Simulation summary

- atomic Cl adsorbed on Si-terminated CoSi2(111) precovered with 3.6 N(CH3)2 per nm², 1.12 nm² cell: rev-vdW-DF2 (remark: this method missed its lab check on clean surfaces) adsorption energy (negative if bound) -3.29 eV, change in adsorption energy from the clean surface (positive if weaker) -0.07 eV
- amorphous phase of Hf2Si2O5N2, one N2 molecule, solute at rest in its lowest-energy site in one amorphous cell, centred 2.39 Å from the nearest atom of the solute-free host, minimum solute–host separation r(N–Hf) = 2.45 Å: r2SCAN+rVV10 (remark: a learned potential made the glass) harmonic wavenumber of the guest with the glass held still (highest mode) 2450 cm-1, harmonic wavenumber of the guest with the glass held still (2nd highest mode) 370 cm-1, harmonic wavenumber of the guest with the glass held still (3rd highest mode) 270 cm-1, harmonic wavenumber of the guest with the glass held still (4th highest mode) 230 cm-1, harmonic wavenumber of the guest with the glass held still (5th highest mode) 190 cm-1, harmonic wavenumber of the guest with the glass held still (6th highest mode) 140 cm-1
- single copper atom on the (0001) face of zinc: transition-state theory on PBEsol with r2SCAN+rVV10's prefactor (remark: the same calculation in r2SCAN+rVV10 missed its lab check on barriers; the prefactor is assumed, and may be tenfold off) rate per path of exchange with a surface atom (25 °C) 120000 s⁻¹, rate per path of exchange with a surface atom (100 °C) 3.6e+06 s⁻¹, rate per path of exchange with a surface atom (250 °C) 1.6e+08 s⁻¹, rate per path of exchange with a surface atom (400 °C) 1.4e+09 s⁻¹
- amorphous In-Ga-Zn oxide (In:Ga:Zn = 3:1:1), In atom (with a share of the trapped electrons; neighbours O at 2.12, 2.23, 2.25 and 2.28 Å; H at 2.03 Å; nearest metal Ga at 2.76 Å; 1.98 Å from the defect) at an O vacancy with one H 2.8 Å away (charge -1; as H on metal; the missing O was bonded to 3 In and 1 Ga; the metals nearest to the vacant site are Ga at 1.4 Å, In at 2.0 Å, In at 2.5 Å, In at 3.6 Å and Ga at 3.9 Å): LAK on r2SCAN geometries (remark: such values missed their lab check, which had only other elements; a learned potential made the glass; metals trap two of the electrons, and in HSE06 such forms are almost never as stable as charge +1) quadrupole coupling C_Q of ¹¹⁵In 219 MHz, field-gradient asymmetry η 0.53
- monoclinic hafnia, fluorine–barium complex (F_i–Ba_Hf), charge 0, spin 1/2, about C1 symmetry, nucleus: O with 3 Hf at 2.05 to 2.16 Å and 1 O at 2.33 Å, 2.33 Å from the atom with the most spin: r2SCAN on HSE06 geometries (remark: a lower, rearranged state exists) quadrupole coupling eQVzz/h of ¹⁷O -2.56 MHz, net spin on the atom (in its Voronoi cell) 0.199 electrons
- cubic boron nitride, vacancy–silicon complex (v_N–Si_B), charge -1, spin 1/2, about C1 symmetry, nucleus: B with 4 N at 1.54 to 1.57 Å, 2.48 Å from the atom with the most spin: r2SCAN on HSE06 geometries (remark: in a test radical the isotropic part was over 25% off the all-electron value) isotropic ¹¹B hyperfine coupling a 13.6 MHz, axial ¹¹B hyperfine coupling b (A∥ = a + 2b) 1.87 MHz
- non-crystalline In–Ga–Zn oxide with [In]:[Ga]:[Zn] = 1:2:1, Zn atom (bonded to 4 O; 3.92 Å from the defect) at an O vacancy (charge +2; the missing O was bonded to 1 In, 1 Ga and 1 Zn; nearest metals Zn at 2.5 Å, In at 2.8 Å, Ga at 2.9 Å, Ga at 3.2 Å and Zn at 3.3 Å): HSE06 on r2SCAN geometries (remark: such values missed their lab check; a learned potential made the glass; the sign means little, as η is near 1) quadrupole coupling C_Q of ⁶⁷Zn -19.6 MHz
- GaN (gallium nitride), boron–aluminum complex (B_Ga–Al_Ga), charge +1, Cs symmetry, local vibrational mode: the 2nd highest of 10 found about its light atoms: r²SCAN (remark: further local modes may be missing) share of the mode's kinetic energy (on the defect's B) 0.66, share of the mode's kinetic energy (on an N 1.54 Å from the defect's B) 0.14, share of the mode's kinetic energy (on an N 1.53 Å from the defect's B, the higher in share of 2 such) 0.08, share of the mode's kinetic energy (on an N 1.53 Å from the defect's B, the lower in share of 2 such) 0.06, angle of the motion from the c axis (for the defect's B) 90 degrees
- InGaZnO4 (amorphous, quench rate = 3 K/ps), Zn atom (neighbours O at 1.88, 1.96 and 1.97 Å; nearest metal Zn at 2.87 Å; 2.32 Å from the defect) at an O vacancy with one H 4.1 Å away (charge 0; as H on metal; the missing O was bonded to 1 In, 1 Ga and 1 Zn; the metals nearest to the vacant site are In at 2.2 Å, Zn at 2.3 Å, In at 2.5 Å, Zn at 2.5 Å and Zn at 3.2 Å): HSE06 on r2SCAN geometries (remark: a learned potential made the glass; the structure isn't a minimum in HSE06; it may ionize in a larger cell; this form is never the stable one in HSE06) net s spin on the atom (in its PAW sphere) 0.011 electrons, net p spin on the atom (in its PAW sphere) 0.007 electrons, net d spin on the atom (in its PAW sphere) 0.006 electrons
- 4H-SiC (space group P63mc), B on C's site next to vanadium (V, which isn't a vacancy) on Si's site, 4H polytype, charge -1, spin 1/2, on the quasi-cubic site of C and the quasi-cubic site of Si, about Cs symmetry, nucleus: Si with 4 C at 1.86 to 1.89 Å, 3.11 Å from the atom with the most spin, mean of 2 alike: r2SCAN on HSE06 geometries (remark: a mean over unlike nuclei or directions; sensitive to the k-mesh; the isotropic part lacks core polarization) isotropic ²⁹Si hyperfine coupling a -39.9 MHz, axial ²⁹Si hyperfine coupling b (A∥ = a + 2b) -1.64 MHz
- amorphous phase of Ga2O3, reaction Ga-O + H2S → Ga-SH + H-O of one molecule with one Ga-O bond, final state of the reaction at one typical site: 1.88 Å bond, attacked Ga with 4 O neighbors, leaving O with 3 Ga neighbors, angles to the bond 123° and 136°: r2SCAN+rVV10 (remark: a learned potential made the glass; other bonds change too; the molecule falls apart with no barrier) distance from the attacked Ga to the leaving O 3.62 Å, distance from the attacked Ga to the molecule's S 2.32 Å, distance from the molecule's S to the transferred H 3.12 Å, distance from the leaving O to the transferred H 0.98 Å
- bare Ru(10-10), recoil ejection of Ru from the surface, kick along the outward normal to the Ru atom, which has 10 Ru-Ru bonds to the surface and lies 0.68 Å below the highest atom, 0.92 nm² cell at 0 K: r2SCAN molecular dynamics (remark: this method missed its lab check on differences between elements' cohesive energies; r2SCAN probably overstates the slab's magnetism; from the kinematics of one elastic head-on hit from behind, so not a sputtering threshold) minimum He ion energy to give the threshold recoil 59.0 eV, minimum Ne ion energy to give the threshold recoil 15.6 eV, minimum Ar ion energy to give the threshold recoil 10.7 eV, minimum Kr ion energy to give the threshold recoil 8.73 eV, minimum Xe ion energy to give the threshold recoil 8.80 eV, minimum electron energy to give the threshold recoil 307 keV
- V_O near the HfO2/GaAs(110) interface, 0.8 Å into the amorphous HfO2 from interface 1, the upper (110) face of GaAs against HfO2, at a site bonded to 1 Ga + 2 Hf: HSE06 (remark: one site in one model; a metastable level; the glass itself may hold the carrier; not converged with the cell's size; this method missed its lab check; includes rebonding) vertical level above valence band of GaAs (charge 0 to -1) 1.66 eV, relaxation energy after the vertical transition (charge 0 to -1) 0.50 eV, vertical level above valence band of GaAs (charge -1 to 0) 0.16 eV, relaxation energy after the vertical transition (charge -1 to 0) 0.99 eV, mass-weighted displacement ΔQ between the charge states (0/-1) 26.7 amu^½ Å
- gaseous Se(NEtMe)2, name: bis(ethylmethylamido)selenium: PBE0-D3(BJ)//ωB97X-D3(BJ) (remark: not checked against measurements) vertical ionization energy 7.64 eV, adiabatic electron affinity (the anion is in loosely held pieces) 0.11 eV, anion vertical detachment energy (the anion is in loosely held pieces) 2.01 eV
- Mg at the Mo(110)/TaN(0001) coincidence interface with N-terminated WC-type TaN, area per solute 1.05 nm², supercell with 15:14 surface cells, rotation angle 0.4°, in-plane strains in TaN of 1.4% and -0.7%: RPBE (remark: not checked against measurements; an idealized interface, with no sites tried inside the TaN) segregation energy from a substitutional site in bulk Mo (negative if bound) (most stable site) -1.04 eV
- the reaction SiBr3I* → SiBr3* + I* on Mo/Si-terminated tetragonal MoSi2(110): harmonic transition-state theory on RPBE//rev-vdW-DF2 (remark: the barrier may be too low, as DFT didn't follow the whole path) log10 of the forward rate constant in s⁻¹ (200 °C) 9.2, log10 of the forward rate constant in s⁻¹ (300 °C) 9.8, log10 of the forward rate constant in s⁻¹ (400 °C) 10.1, log10 of the backward rate constant in s⁻¹ (300 °C, per site at unit coverages) 4.2, log10 of the reaction probability per collision from the gas (300 °C) 0.0
- ceria (CeO2), substitutional manganese impurity at the cerium site: HSE06 (remark: less sure for a partly filled d or f shell; r2SCAN misplaces the host's 4f levels; a charge may not be stable; the host's gap may be too narrow; this method missed its lab check) transition level above valence band (+3/+2) 0.24 eV, transition level below conduction band (+3/+2) 3.39 eV
- second intermediate in the aqueous cleavage of the Si-Sb bond of Si(OH)3-SbH2 (a cluster model of antimony-doped silicon) by HF, 3 further explicit waters, etchant at 1 mol/L, associative path; at this point: with the bond broken and a new group on the center: B3LYP-D4/C-PCM Si-Sb distance (bond to the leaving group) 4.816 Å, Si-F distance (new bond) 1.608 Å, angle between the new bond and the bond to the leaving group 130 degrees
- rock-salt lead selenide, chromium at an interstitial site (Cr_i): r2SCAN+rVV10 (remark: a lower state may be missing) unpaired electrons (charge +2) 4, unpaired electrons (charge +1) 5, local moment on the Cr atom (charge +2, in its PAW sphere) 3.29 μB, local moment on the Cr atom (charge +1, in its PAW sphere) 3.56 μB
- Pca2_1 Hf0.5Zr0.5O2 (111) slab in vacuum (6 cation layers), polar axis c, Hf and Zr in alternate planes, with 1 × (OH⁻ added on the positive face and H⁺ added on the negative face), doped with 2 Y for Hf and 1 O vacancy per 45 Å² cell, dopants in the outermost cation layer at the polarization's negative face: r2SCAN on r2SCAN+rVV10 geometries (remark: not checked against measurements; includes a lasting rearrangement of the host; sensitive to the arrangement of H) change on doping in the vacuum-level step (polarization's positive face minus polarization's negative face) 0.92 eV
- α-AlF3(01-12) at its fivefold site, reaction Al* + 3 F* + iPrOH(g) → Al vacancy + AlF2(OiPr)(g) + HF(g) at a top Al atom (originally bonded to 5 F), 1.92 nm² cell: r2SCAN+rVV10 (remark: this method missed its lab check on which materials etch) overall reaction energy per atom removed 6.16 eV
- non-crystalline In–Ga–Zn oxide with [In]:[Ga]:[Zn] = 2:3:1, Zn atom (bonded to 4 O at 1.92 to 2.11 Å), defect-free, melt-quenched sample 8: HSE06 on r2SCAN geometries (remark: such values missed their lab check; a learned potential made the glass) quadrupole coupling C_Q of ⁶⁷Zn -24.8 MHz
- CoH(PF3)4* ⟶ CoH(PF3)3* + PF3* on Co/Si-terminated CoSi(100) with a N(CH3)2 areal density of 2.6 per nm², supercell area of 1.56 nm²: harmonic transition-state theory on RPBE//rev-vdW-DF2 (remark: it may split as it lands; only an estimate, as no saddle converged; may be too fast, as any rise to the separated fragments isn't counted; the reactant is unbound in this method, so this means little) log10 of the forward rate constant in s⁻¹ (200 °C) -17.1, log10 of the forward rate constant in s⁻¹ (300 °C) -12.1, log10 of the forward rate constant in s⁻¹ (400 °C) -8.7
- C (carbon) (space group Fd-3m), magnesium substitutional (Mg_C), total spin moment of 1 μB in the -1 charge state and 0 μB in the -2 charge state: DD-r2SCAN mass-weighted displacement ΔQ between the charge states (-1/-2) 0.37 amu^½ Å, largest displacement of an atom between the charge states (-1/-2) 0.06 Å